Computed values

## zinc-blende SiGe, P_Ge-P_Si associate, ordered alloy
HSE results
remark: P_Ge–P_Si can rearrange into a lower defect
(0/+) level relative to the valence band maximum: 0.52 eV
donor ionization energy (0/+): 0.57 eV